DFT results

[r²SCAN linear response, Monte Carlo] FeGe (C2/m), transition: Curie: Curie temperature by linear response = 842 K [measured: FeGe (cubic B20, P213): Curie temperature 275.5 K]
[r²SCAN linear response, Monte Carlo] FeCo₄Ga (#12), transition: Curie: Curie temperature by linear response = 1641 K